{"formula": "Lu1 O4 Pa1", "sg": "P4/mmm", "xc": "r²SCAN", "net spin moment [Bohr magnetons per atom]": 0.00}
{"formula": "K3Bi2(AsO4)3", "sg": "C2/c", "xc": "r²SCAN", "net spin moment [Bohr magnetons per atom]": 0.00}